Calculated properties

1. RaCrN3 [P21/m]: HSE06 computed band gap 0.00 eV
2. LaAu3Te3 [R-3]: HSE06 computed band gap 0.23 eV
3. CePtSbH [P3m1]: r²SCAN computed band gap 0.00 eV
4. Ca2ZnAs2 [Ibam]: HSE06 computed band gap 0.92 eV
5. CeBi2O4Br [P4/mmm]: HSE06 computed band gap 0.00 eV
6. CuAu2F8 [P-1]: HSE06 computed band gap 3.58 eV
7. CaPd5Au6 [Cmmm]: r²SCAN computed band gap 0.00 eV
8. ZnMn3O7·3H2O [R-3]: HSE06 computed band gap 3.65 eV
9. pyrochlore Y2Ti2O7 [Fd-3m]: GW (G₀W₀@r2SCAN) computed band gap 4.81 eV
10. BaSr2RhO6 [P21/c]: r²SCAN computed band gap 0.69 eV
11. RuRh5 [Cmmm]: r²SCAN computed band gap 0.00 eV
12. PdN2F3 [C2/m]: HSE06 computed band gap 2.13 eV
13. FrCuAu2S2 [C2/m]: HSE06 computed band gap 2.09 eV
14. half-Heusler GdPtBi: HSE06 computed band gap 0.00 eV
15. Tl3Re2OBr10 [I4/mmm]: HSE06 computed band gap 1.00 eV
16. TaV3Te8 [R-3m]: HSE06 computed band gap 0.00 eV
17. MgTi4Te8 [R-3m]: HSE06 computed band gap 0.00 eV
18. K3Ag2MnCl9 [P-3m1]: HSE06 computed band gap 0.00 eV
19. La3Ni2Au2 [C2/m]: r²SCAN computed band gap 0.00 eV
20. SrMnCoP2 [I-4m2]: HSE06 computed band gap 0.00 eV
21. K5NaCe2(SO4)6 [C2/m]: HSE06 computed band gap 4.83 eV
22. Zn2SnSb3 [Cc]: HSE06 computed band gap 0.00 eV
23. BaYb2Sb2 [P-3m1]: HSE06 computed band gap 1.44 eV
24. K2Pu2Cl7 [Cmmm]: HSE06 computed band gap 0.00 eV